First-principles data

Q: What does PBEsol give for VLiO3 [C2/c]?
A: The V/N is 15.3 Å^3/atom.

Task: estimate the PET-OMat-S (machine-learned potential) result for a neutral missing N atom (VN) (site 6 of 6) in Al5GaN6 [Cm] (36-atom cell, from the pure elements).
Answer: defect formation enthalpy ΔHf 4.05 eV

Task: estimate the PET-OMat-S+D3(BJ) (machine-learned potential) result for GaAl7Te4Se4 [R3m].
Answer: V/N 27.4 Å^3/atom

Q: What does PBE give for neutral Ge on the Si site (GeSi) (site 1 of 2) in Si2GeN4 [P21/m] (28-atom cell)?
A: The calculated largest energy gap near the Fermi level is 3.460 eV and the calculated energy gap between occupied and unoccupied states is 3.460 eV.

Task: estimate the HSEsol result for CrLiF4 [P2/m].
Answer: maximum atom-resolved spin moment 2.390 μ_B

Q: What does PBEsol give for Ge-site Sb (SbGe) (site 4 of 10) in Ge5Si3 [P3m1] (10% Sb)?
A: The cell parameter a is 3.985 Å, the c is 26.18 Å, the average of the 4 shortest interatomic distances from the doping site is 2.612 Å and the change in average atomic volume is 3.396 %.

Q: What does PBE give for Zr2HfN3 (0 1 0) [Pmmn] (4.6 Å film)?
A: The average nearest-neighbor distance is 2.234 Å, the geometric slab thickness excluding atomic radii is 2.438 Å and the shortest interatomic distance is 2.171 Å.

Q: What does PET-OMat-S (machine-learned potential) give for Sn4PbSe5 (1 1 0) [I4/mmm] (9.0 Å film)?
A: The surface energy γ is 0.18 J/m2.